mitrofanovite Pt$_{3}$Te$_{4}$, selenium substitutional on tellurium (site 1 of 2), 1 of 16 replaced by DFT-r2SCAN -> substitution energy 0.1 eV
HgK$_{2}$SeTe (P2$_{1}$/m) by r2SCAN-L -> directional harmonic mean hole mass ⟨1/m$_{h}$*⟩⁻¹ 0.420 mₑ
PbSn$_{3}$Mn$_{2}$ (Fmm2) by DFT-r2SCAN -> density of electronic states g(E) within roughly 0.4 eV on either side of the Fermi level 0.573 states/eV per atom, spin polarisation in the vicinity of the Fermi level -21.52 %, maximum atom-resolved spin moment 3.131 Bohr magnetons
BaRuIrAs2, (100) film, about 8 Å thick, with Cu for the outermost Ru by DFT-HSE06 -> vacuum work function 3.6 eV
ordered Rb₀.₅K₀.₅Au (Amm2, orthorhombic), (110)-oriented surface, 10.0 Å slab by DFT-PBEsol -> calculated E$_{g}$ 0.4 eV
Ga$_{5}$P$_{4}$Sb (100) (I$\bar{4}$), 13.2 Å thick by DFT-r2SCAN -> calculated direct band gap 1.369 eV
Hf2Ti3C4 (C2/m), Si substituting for C (next to 1 Hf and 5 Ti), 1 in 12 by r2SCAN+D3(BJ) -> density of electronic states g(E) within roughly 0.4 eV on either side of the Fermi level 0.282 states/eV per atom
VInBaF$_{6}$ (P3m1) by r2SCAN0 -> calculated widest gap in the density of states around E$_{F}$ 4.192 eV, calculated ε(lowest unoccupied) − ε(highest occupied) 4.192 eV, maximum atom-resolved spin moment 1.865 Bohr magnetons
InPt$_{2}$Mg (I4/mmm) by HISS -> density of electronic states g(E) within roughly 0.2 eV on either side of the Fermi level 0.180 states/eV per atom, average band velocity magnitude at E$_{F}$ 13.39 10⁵ m/s
PbGeAs$_{4}$Te$_{8}$ (Cm) by r2SCAN+rVV10 -> formation enthalpy 0.0 eV per atom
Sn$_{4}$CuNiCa$_{2}$ (110) (Amm2), 7.8 Å thick by DFT-PBEsol -> surface energy 0.8 J m-2
Zr$_{2}$HfN$_{3}$ (P2$_{1}$/m) by MACE-MPA-0 (machine-learned potential) -> cell volume per atom 12 A^3/atom
PdNi3Se6 (R3) by vdW-DF -> density of electronic states g(E) within roughly 0.4 eV on either side of the Fermi level 0.592 states/eV per atom
Ta$_{2}$Se$_{3}$ (P2$_{1}$/m) by DFT-r2SCAN -> density of electronic states g(E) within roughly 0.4 eV on either side of the Fermi level 0.393 states/eV per atom
Pd$_{9}$WMg$_{2}$ (P4/mmm), mercury substitutional on magnesium, 1 of 8 replaced by DFT-r2SCAN -> density of electronic states g(E) within roughly 0.4 eV on either side of the Fermi level 0.610 states/eV per atom
LaYInGa (P4mm), neutral Y vacancy, 32-atom cell by DFT-r2SCAN -> density of electronic states g(E) within roughly 0.4 eV on either side of the Fermi level 0.604 states/eV per atom
Zr$_{2}$Ba$_{2}$O$_{5}$ (P4/mmm) by DFT (LDA) -> calculated widest gap in the density of states around E$_{F}$ 1.869 eV, calculated ε(lowest unoccupied) − ε(highest occupied) 0.000 eV
wurtzite BP (P63mc), (10-10) surface, 8.3 Å film by DFT-PBEsol -> ionisation energy 5.1 eV
Au$_{5}$Y$_{4}$La (P4/mmm) by HISS -> density of electronic states g(E) within roughly 0.2 eV on either side of the Fermi level 0.491 states/eV per atom
V$_{8}$Ta$_{3}$Ti (P3m1), neutral tantalum vacancy (next to 4 Ta and 12 V), 36-atom supercell by DFT-r2SCAN -> average outward breathing displacement of the defect's nearest neighbours 0.049 Å, maximum host-atom displacement Δr$_{max}$ 0.083 Å
VMg$_{2}$Br$_{6}$ (C2/m) by r2SCAN+D3(BJ) -> average layer-to-layer distance 6.249 Å
YMgGe (I4/mmm), antimony substitutional on germanium, 1 of 10 replaced by DFT-PBEsol -> density of electronic states g(E) within roughly 0.4 eV on either side of the Fermi level 0.345 states/eV per atom
PdSr$_{2}$ (I4/mmm), platinum substitutional on palladium, 1 of 9 replaced by PET-OMAD-S (machine-learned potential) -> substitution energy -0.5 eV
Bi$_{4}$As$_{2}$Se$_{3}$ (P$\bar{3}$m1), germanium substitutional on arsenic, 1 of 8 replaced by PET-MAD-S 1.6 (machine-learned potential) (remark: doubtful: it includes the strain energy of another functional's geometry) -> substitution energy 1.1 eV